Simulation summary

[MACE-MPA-0 (machine-learned potential)] Sn3Ge5S8 in Cm, Cm order with 12% unlike pairs: volume = 23 Å³/atom
[DFT-r2SCAN] NdScSb in I4/mmm: volume = 28 Å³/atom